DFT results

Q: What does HSE06@PBE give for monoclinic Ge₅SiN₈ (space group #6) (uniaxial strain ε = -0.5% along [010])?
A: The calculated E_g is 4.02 eV.

Task: estimate the PBE result for monoclinic TiMoH (space group #8) (-3% axial strain along [001] at fixed cross-section).
Answer: calculated E_g 0.00 eV

Q: What does HSE06@PBE give for rhombohedral Li₂TaNbO₆ (space group #148) (+2.4% axial strain along [11̄00] at fixed cross-section)?
A: The calculated E_g is 4.63 eV.

Q: What does LDA give for SnF4 (space group I4/mmm)?
A: The calculated E_g is 3.18 eV.

Task: estimate the PBEsol result for trigonal strontium cerium oxide (space group #156) ((0001) biaxial strain, ε = -2%).
Answer: calculated E_g 1.99 eV

Q: What does AM05 give for Hg2SSe (space group P63mc)?
A: The calculated E_g is 0.00 eV.

Task: estimate the PBE0@PBE result for orthorhombic SnGeO₄ (space group #65).
Answer: calculated E_g 3.49 eV

Task: estimate the r²SCAN result for orthorhombic CaSrHf₂O₆ (space group #38).
Answer: calculated E_g 4.36 eV

Task: estimate the PBE result for cubic Pb₂TiMoO₆ (space group #225) (at the lattice parameters of Ba₂TiMoO₆).
Answer: calculated E_g 0.00 eV

Task: estimate the PBE result for monoclinic FeCoGeSi (space group #4) ((001) biaxial strain, ε = +1%).
Answer: calculated E_g 0.00 eV

Q: What does PBE give for monoclinic NbReGe₂Si₂ (space group #8) ((001) biaxial strain, ε = -0.5%)?
A: The calculated E_g is 0.00 eV.

Task: estimate the HSE06 result for triclinic RuAs₄ (space group #2).
Answer: calculated E_g 1.10 eV

Task: estimate the HSE06@PBE result for defect chalcopyrite CdIn2Se4 (space group I-4).
Answer: calculated E_g 1.67 eV
In experiments on it, the band gap is 1.3 eV (β, indirect, absorption edge).

Q: What does LDA give for tetragonal PbZnSnSe₄ (space group #82)?
A: The calculated E_g is 0.56 eV.

Q: What does r²SCAN give for rhombohedral Cs₂FCl (space group #166) ((0001) biaxial strain, ε = +1.2%)?
A: The calculated E_g is 5.65 eV.

Task: estimate the PBE result for monoclinic ZrGeSi (space group #15).
Answer: calculated E_g 0.00 eV

Task: estimate the HSE06 result for tetragonal zirconium(IV) oxide (space group #137) (biaxially strained by -3.6% in the (001) plane, cell otherwise fixed).
Answer: calculated E_g 5.97 eV
Measurements on unstrained ZrO2 (tetragonal, P42/nmc) find a band gap of 5.8 eV.

Task: estimate the LDA result for GaBN2 (space group P3m1).
Answer: calculated E_g 0.96 eV

Q: What does PBEsol+SOC give for orthorhombic Ru₃Pt (space group #44)?
A: The calculated E_g is 0.00 eV.

Task: estimate the WC result for trigonal Li₂BiAsSnS₆ (space group #143).
Answer: calculated E_g 0.40 eV

Task: estimate the PBEsol result for rhombohedral PbSc₂ZrO₆ (space group #155).
Answer: calculated E_g 2.33 eV

Q: What does WC give for 2H-barium cobaltate?
A: The calculated E_g is 0.00 eV.

Q: What does GFN1-xTB (tight binding) give for trigonal Si₃C (space group #156) ((0001) biaxial strain, ε = +1.6%)?
A: The calculated E_g is 0.00 eV.

Task: estimate the vdW-DF2 result for rhombohedral Pt₃CuAl₄ (space group #146).
Answer: calculated E_g 0.00 eV